Task: estimate the r²SCAN result for tetragonal Sr2TiSnO6 (space group P4/mmm).
Answer: calculated E_gap 2.37 eV

Q: What does LDA give for trigonal Ge2Sc2O5 (space group P-3m1) (fixed Ge2Ga2O5 cell)?
A: The calculated E_gap is 0.39 eV.

Q: What does HSE06@PBE give for WMo3Te8 (space group P-6m2) (+1% uniaxial strain along [0001])?
A: The calculated E_gap is 1.12 eV.

Q: What does HSE06@PBE give for orthorhombic AlBN2 (space group Amm2)?
A: The calculated E_gap is 3.75 eV.

Task: estimate the LDA (VWN) result for monoclinic Pb4S2SeTe (space group Pm).
Answer: calculated E_gap 0.28 eV

Q: What does r²SCAN give for tetragonal RuCuAl (space group I4mm)?
A: The calculated E_gap is 0.00 eV.

Q: What does r²SCAN give for cubic Ti2CoSi (space group F-43m) (under biaxial strain of +1% in the (001) plane)?
A: The calculated E_gap is 0.32 eV.

Q: What does HSE06@PBE give for orthorhombic Sn2SiGeO8 (space group Immm)?
A: The calculated E_gap is 3.30 eV.